DFT results

At the r²SCAN ΔSCF level, an In atom (neighbours O at 2.11, 2.12, 2.14, 2.18 and 2.24 Å; nearest metal Zn at 3.13 Å; 2.67 Å from the defect) at interstitial H (charge +1; as a hydroxyl; nearest metals Zn at 2.4 Å, Zn at 2.4 Å, Zn at 2.4 Å, Zn at 2.6 Å and In at 2.7 Å) in amorphous phase of In-Ga-Zn-O with 1:1:4 cation stoichiometry (remark: not checked against measurements; a learned potential made the glass; includes a lasting rearrangement of the glass; without the cell's charged background, about 0.2 eV higher per unit of positive charge) shows a core-level In 3d binding-energy shift (relative to its element's mean in the defect-free film) of 0.26 eV.

At the r2SCAN level, scandium diffusing by the vacancy mechanism in hexagonal vanadium aluminum carbide [P63/mmc] (replacing aluminum, with an aluminum-site vacancy as its partner) (remark: not checked against measurements) shows a solute-vacancy binding energy (positive if they attract) of 0.00 eV.

According to r²SCAN ΔSCF on r²SCAN+rVV10 geometries, a surface Zr atom (bonded to 6 O, and to O of the adsorbate; 1.6 Å below the adsorbate-free surface's top heavy atom) beside intact adsorbed W(CO)6 on hydroxylated m-ZrO2(-111) at a bridging OH coverage of 4.5 nm⁻² (surface coverage 0.75 nm⁻²) (remark: its lab check passed, but had no case like this; less sure for a transition metal in a compound) has a core-level Zr 3d5/2 binding-energy shift (relative to the substrate's own line) of -0.21 eV, an initial-state part of the Zr 3d5/2 shift (relative to the substrate's own line) of -0.28 eV and a final-state (screening) part of the Zr 3d5/2 shift (relative to the substrate's own line) of 0.07 eV.

At the rev-vdW-DF2//r²SCAN+rVV10 level, the etch step (*O)3Si(OH) + HF(g) + HF(g) → (*O)3SiF + HF(g) + H2O(g) (HF replacing OH, with a second HF as the proton's relay) on a-SiO2 with 4.1 OH/nm² (starting geometry around one Si atom: Si-O bonds of 1.59, 1.61, 1.64 and 1.65 Å, in a cell of 1.45 nm²) (remark: r2SCAN+rVV10 missed its lab check on barriers; one patch of a glass that a learned potential made; one site of one small amorphous model; the surface is metastable, as it has a lower form) shows an activation barrier (from the adsorbed state) of 1.23 eV, a transition-state energy (relative to the separated reactants) of -0.14 eV, a reverse barrier (from the adsorbed products) of 0.66 eV and an overall barrier (largest rise from any state to a later one, desorption included) of 1.28 eV.

At the r2SCAN level, an O atom (bonded to 1 In and 3 Ga; to 2 In and 1 Ga without the defect; 3.77 Å from the defect) at an O vacancy (charge +2; the missing O was bonded to 3 Ga; nearest metals Ga at 1.8 Å, Ga at 1.9 Å, Ga at 3.3 Å, Ga at 3.5 Å and Ga at 3.6 Å) in amorphous oxide of In and Ga in the atomic ratio 1:5 (remark: not checked against measurements; a learned potential made the glass; includes a lasting rearrangement of the glass; without the cell's charged background, about 0.2 eV higher per unit of positive charge; with the core hole its sign may differ) shows an initial-state O 1s binding-energy shift (relative to its element's mean in the defect-free film) of 0.58 eV and an initial-state O 1s binding-energy shift (relative to the same atom without the defect) of 1.17 eV.

At the transition-state theory with Eckart tunneling on r²SCAN-D4//ωB97X-D3(BJ) level, the gas-phase abstraction by OH from Ir(EtCp)(CO)2, giving Ir(cyclo[C(CH2CH2)CHCHCHCH])(CO)2 and H2O (remark: not checked against measurements) shows a log10 of the rate constant in cm³ molecule⁻¹ s⁻¹ (100 °C, high-pressure limit) of -9.6, a log10 of the rate constant in cm³ molecule⁻¹ s⁻¹ (200 °C, high-pressure limit) of -10.2, a log10 of the rate constant in cm³ molecule⁻¹ s⁻¹ (300 °C, high-pressure limit) of -10.7 and a log10 of the rate constant in cm³ molecule⁻¹ s⁻¹ (400 °C, high-pressure limit) of -11.0.

At the DD-PBE0 on r²SCAN geometries level, an excess Ge atom dissolved in OSG (SiCOH) with 1 methyl : 3 Si (charge q = +1, EF − E_VBM = Eg/2, mean of the per-cell minimum-energy sites) (remark: not checked against measurements; the glass is a bond-switching model) shows a solution energy (against a free Ge atom) of -0.89 eV.

At the r2SCAN level, a Ga atom (bonded to 4 O; 3.86 Å from the defect) at an O vacancy holding two H (charge 0; as two H on metals; the missing O was bonded to 2 Ga and 1 Zn; nearest metals Ga at 1.8 Å, Zn at 2.0 Å, Zn at 3.0 Å, Zn at 3.1 Å and Ga at 3.2 Å) in amorphous oxide of Ga and Zn in the atomic ratio 1:1 (remark: not checked against measurements; a learned potential made the glass; includes a lasting rearrangement of the glass; with the core hole its sign may differ) shows an initial-state Ga 1s binding-energy shift (relative to its element's mean in the defect-free film) of -0.02 eV and an initial-state Ga 1s binding-energy shift (relative to the same atom without the defect) of -0.06 eV.

At the HSE06 on r²SCAN geometries level, the P42/mnm phase of SnO2 containing 1.1×10²¹ manganese atoms per cm³ in place of 4.17% of its tin atoms (periodic charge-neutral doping, pristine r2SCAN lattice constants, SOC not included) (remark: not checked against measurements) shows a shift of the valence band edge on doping (aligned at the host's cores) of 0.067 eV, a spectral weight kept by the valence band edge of 95 %, a share of the valence band edge on Mn of 0.0 %, a spin splitting of the valence band edge (minority minus majority) of 0.036 eV, a shift of the conduction band edge on doping (aligned at the host's cores) of 0.102 eV and a spectral weight kept by the conduction band edge of 92 %.

According to PBEsol ΔSCF on r²SCAN+rVV10 geometries, a C atom (bonded to H, N and C; one of 2 alike) of intact adsorbed pyridine on amorphous Si3N4 (F: 4.3 nm⁻², NH: 4.3 nm⁻²) (surface coverage 0.86 nm⁻²) (remark: its lab check passed, but had no case like this; one small patch, and a learned potential made the glass; the surface is metastable, as it has a lower form; less sure, as electrons probably drifted into a level that the hole pulls down) has a core-level C 1s binding energy (from the vacuum level of the adsorbate-free surface, calibrated to one measured line) of 291.76 eV.

According to r²SCAN+rVV10 with HSE06 band edges, a substitutional potassium impurity at the cadmium site (K_{Cd}) in wurtzite cadmium selenide [P63mc] (chemical potentials referenced to the elemental phases) (remark: not converged with the cell's size; not checked against measurements) has a formation energy with Fermi level in mid gap of 0.58 eV and a most stable charge with Fermi level in mid gap of -1 e.

At the transition-state theory on RPBE with PBEsol's prefactor level, a single Au adatom at an A step (with a square microfacet) of Ti(0001) (remark: the same calculation in r2SCAN+rVV10 missed its lab check on barriers) shows a rate per path of descending the step by a hop (25 °C) of 310000 s⁻¹, a rate per path of descending the step by a hop (100 °C) of 6.8e+06 s⁻¹, a rate per path of descending the step by a hop (250 °C) of 2.3e+08 s⁻¹ and a rate per path of descending the step by a hop (400 °C) of 1.6e+09 s⁻¹.

According to ωB97M-V//r²SCAN+rVV10, the reaction C2H5* + H* → C2H6(g) (recombinative desorption) at two neighbouring top atoms (Al-C2H5 and Al-H) on AlN(0001) with H background coverage around the reaction site (three out of four top-layer atoms carry H, 1.00 nm² simulation cell) (remark: not checked against measurements) has a reaction energy (to the separated products) of 3.16 eV.

According to HSE06, iron interstitial migration in hexagonal germanium dioxide (path: the lowest for long-range travel along one line, charge +2) (remark: a rival form or path lies close; not checked against measurements) has a migration volume (positive if pressure raises the barrier) of 8.0 Å³.

At the r²SCAN with HSE06 band edges level, a substitutional antimony impurity at the aluminum site (Sb_{Al}) in tetragonal AlInP2 [P-4m2] shows a highest stable charge of 2 e and a lowest stable charge of -1 e.

According to HSE06, F_N near the Al2O3/GaN(0001) interface (at a depth of 6.2 Å in GaN, measured from interface 1 between its Ga face (0001) and Al2O3) (remark: one site in one model; shallow levels aren't counted) has a stable charge with the Fermi level at the VBM of GaN of 2 e and a stable charge with the Fermi level at the CBM of GaN of 0.00 e.